First-principles data

- ScPb₂NbO₆ (space group Pmm2): GGA-PBE (remark: doubtful) mean electron effective mass 0.79 electron masses
- Ga4Se3S (space group P3m1): PBE+D3(BJ) mean electron effective mass 0.14 electron masses
- Pb₂ZrSnO₆ (space group Cm), +1.2% isotropic strain within the (001) plane: GGA-PBEsol mean electron effective mass 0.35 electron masses
- RbAgCl₂ (space group P3̄m1): GGA-PBEsol mean electron effective mass 0.35 electron masses